DFT results

| Formula | Symmetry | Theory | Remark | Highest-frequency Γ mode without LO–TO splitting [1/cm] |
|---|---|---|---|---|
| trigonal HfMoN2 | P-3m1, trigonal | PET-OMat-S (machine-learned potential) | without LO-TO splitting | 506 |